Simulation summary

substitutional Si on the Ir site at the Σ3 (112)[1-10] symmetric tilt grain boundary of CsCl-type IrAl, substituting for Ir 1.4 Å from the boundary plane, one solute atom per 0.88 nm² | r2SCAN meta-GGA (remark: not checked against measurements) | E_seg relative to a substitutional site in bulk IrAl (negative if bound): -1.14 eV
hydrogen-passivated Si0.5Ge0.5(100)-(2×1) surface with a single H on every dimer atom, reaction Ge-H* + Hf(NMe2)4 → Ge-Hf(NMe2)3* + HNMe2 (Hf(NMe2)4 = tetrakis(dimethylamido)hafnium), 1.22 nm² cell, gas at 10 Pa | transition-state theory on optB88-vdW//r²SCAN+rVV10 (remark: not checked against measurements; one random arrangement of the alloy) | Arrhenius activation energy for product desorption into the gas phase at 250 °C: 0.62 eV | lg(k_des/s⁻¹) for gaseous product desorption, T = 250 °C: 12.1
rhombohedral aluminum trifluoride, Ru in an interstitial position, in the growth that favours it most, with chemical potentials relative to the elements of 0 eV for Ru | r²SCAN with HSE06 band edges (remark: a lower state may be missing; an unsure finite-size correction; not checked against measurements) | ΔEf(q = +2) with the Fermi energy at the VBM: -3.63 eV | ΔEf(q = -3) with the Fermi energy at the VBM: 38.52 eV | ΔEf(q = -4) with the Fermi energy at the VBM: 48.68 eV
amorphous In-Ga-Zn oxide (In:Ga:Zn = 3:2:1), In atom (bonded to 5 O at 2.07 to 2.23 Å), defect-free, quenched sample 1 | HSE06 on r²SCAN geometries (remark: such values missed their lab check, which had only other elements; a learned potential made the glass; the sign means little, as η is near 1) | ¹¹⁵In quadrupolar coupling constant C_Q: 259 MHz
a-In–Ga–Zn–O with cation ratio In:Ga:Zn = 1:4:1, In atom (bonded to 6 O; 2.50 Å from the defect) at interstitial H (charge +1; as a hydroxyl; nearest metals In at 2.5 Å, In at 2.7 Å, Ga at 3.0 Å, In at 3.2 Å and In at 3.3 Å) | LAK on r²SCAN geometries (remark: such values missed their lab check, which had only other elements; a learned potential made the glass) | ¹¹⁵In quadrupolar coupling constant C_Q: -122 MHz
bare ruthenium(0001), reaction OctSH → C8H17S* + H* (by C-H scission; OctSH = 1-octanethiol), 1.57 nm² cell | optB88-vdW//r²SCAN+rVV10 (remark: r2SCAN+rVV10 missed its lab check on barriers) | saddle-point energy relative to the isolated reactants: -1.43 eV
amorphous InGaZnO4 (cooled at 270 K/ps), 13 O atoms (those within 4 Å of the defect) at an O vacancy (charge +2; the missing O was bonded to 2 In and 1 Ga; nearest metals In at 2.6 Å, In at 2.6 Å, Zn at 2.8 Å, In at 2.9 Å and Ga at 3.1 Å) | r2SCAN meta-GGA (remark: not checked against measurements; a learned potential made the glass; without the cell's charged background, about 0.2 eV higher per unit of positive charge) | average initial-state O 1s core-level binding energy shift relative to the same atoms in the defect-free structure: 0.30 eV
an O vacancy with added 2 F near the interface of amorphous HfO2 on amorphous InGa3Zn2O8, 1.0 Å into the amorphous HfO2 from interface 1 | HISS (remark: one site in one model; a metastable level in HSE06; the same calculation in HSE06 missed its lab check) | (+2/+1) charge transition level above the a-InGa3Zn2O8 VBM: 2.42 eV
tantalum metal (Ta) in Im-3m, in compression along [111], other stresses relaxed | r2SCAN meta-GGA (remark: past the first instability in r2SCAN) | smallest eigenvalue ρv² of the acoustic tensor under 10% compressive strain: 32.3 GPa | smallest eigenvalue ρv² of the acoustic tensor under 12% compressive strain: 28.5 GPa | smallest eigenvalue ρv² of the acoustic tensor under 20% compressive strain: -29.9 GPa | smallest eigenvalue ρv² of the acoustic tensor under 30% compressive strain: -277.5 GPa
gaseous AlH2, name: aluminium dihydride | ωB97X-D3(BJ) | harmonic wave number ν̃ of vibration 1 of 3 in order of increasing energy: 781 cm⁻¹ | harmonic wave number ν̃ of vibration 2 of 3 in order of increasing energy: 1852 cm⁻¹ | harmonic wave number ν̃ of vibration 3 of 3 in order of increasing energy: 1884 cm⁻¹
production of OH⁻ plus Ru(OH)3 by dissociative attachment of a free electron to vapor-phase Ru(OH)4 | CCSD(T)//ωB97X-D3(BJ) (remark: not checked against measurements) | thermochemical onset at 0 K: 1.15 eV
combined attack of HF and H3O⁺ in water that cleaves the Ta–N bond of the oxidized tantalum nitride surface model TaO(OH)2-NHTaO(OH)2, 3 further explicit waters, etchant at 1 mol/L, its parts already together, a path on which the metal first binds the new group | ωB97M-V/C-PCM//B3LYP-D4 (remark: this method missed its lab check; includes the metal's uptake of water; the metal may hold too few waters; forms with a further bridge, which can be much lower, were left out) | G(reactant complex) − G(separated reactants) at 25 °C: -150.5 kJ mol⁻¹ | G(TS1) − G(separated reactants) for Ta–F bond formation with H transfer at 25 °C: -146.2 kJ mol⁻¹ | ΔG(INT) relative to isolated reactants (bond unbroken, new metal-bound group other than H₂O, T = 25 °C): -212.6 kJ mol⁻¹ | relative free energy of TS2 at 25 °C (Ta-N cleavage, separated reactants taken as zero): -148.8 kJ mol⁻¹ | ΔG of the product complex vs. separated reactants (25 °C): -259.4 kJ mol⁻¹
a Ga dangling bond (backed by three N) near the interface of Si3N4 on the polar faces of Al0.25Ga0.75N, 0.6 Å into the Al0.25Ga0.75N from interface 1, the metal face, (0001), of Al0.25Ga0.75N against Si3N4, total charge 0, reaction: Ga-H + HF → Ga-F + H2 | HISS (remark: one path at one site in one model; the bonds that change differ from those named; not checked against measurements) | FS energy vs. lone neutral passivated center and HF(g): -0.48 eV | ΔE of reaction, isolated reactants to isolated products: -1.32 eV
reaction Ir(cod)Cp(g) + 5/4 CH3CH(CH3)OH(g) → Ir(s) + 13/8 cod(g) + 5/4 CH3C(CH2)OH(g), cod: 1,5-cyclooctadiene | optB88-vdW//rev-vdW-DF2 (remark: this method missed its lab check, putting depositions too far uphill) | ZPE-uncorrected reaction energy (electronic energies only): 0.36 eV | Gibbs reaction energy at 200 °C, all gases at 1 bar each: -0.27 eV | Gibbs reaction energy at 300 °C, all gases at 1 bar each: -0.40 eV | Gibbs reaction energy at 400 °C, all gases at 1 bar each: -0.53 eV
a-In–Ga–Zn–O with cation ratio In:Ga:Zn = 4:1:1, O atom (bonded to 2 In and 2 Zn; 3.71 Å from the defect) at interstitial H (charge -1; as H on metal; nearest metals Zn at 1.8 Å, In at 1.8 Å, In at 2.8 Å, Ga at 2.9 Å and In at 3.0 Å) | LAK on r²SCAN geometries (remark: such values missed their lab check; a learned potential made the glass; usually not the lowest form at this charge) | C_Q(¹⁷O): 2.56 MHz
vacuum-separated ZrO2 (001) slab containing 6 cation planes and constructed from the non-centrosymmetric orthorhombic structure (space group Pca2_1), polar axis c, with 2 × (O replaced by NH) on each face per 27 Å² cell, faces named by its polarization as cut | r²SCAN+rVV10 (remark: not checked against measurements; the film left that phase as it relaxed, and what it became depends on the search) | out-of-plane distance between metal-ion layers 1 and 2, numbered from the positively poled face: 2.518 Å | out-of-plane distance between metal-ion layers 2 and 3, numbered from the positively poled face: 2.620 Å | out-of-plane distance between metal-ion layers 3 and 4, numbered from the positively poled face: 2.620 Å | out-of-plane distance between metal-ion layers 4 and 5, numbered from the positively poled face: 2.621 Å | out-of-plane distance between metal-ion layers 5 and 6, numbered from the positively poled face: 2.518 Å